Simulation summary

gallium nitride, Sc-on-Ga substitution next to a F interstitial defect, charge 0, spin 1/2, about Cs symmetry, nucleus: Ga with 4 N at 1.95 Å, 1.95 Å from the atom with the most spin, mean of 2 alike
functional: DD-PBE0 on HSE06 geometries
remark: this charge is never the stable one; the isotropic part lacks core polarization
isotropic ⁶⁹Ga hyperfine coupling a: -72.2 MHz
axial ⁶⁹Ga hyperfine coupling b (A∥ = a + 2b): -1.73 MHz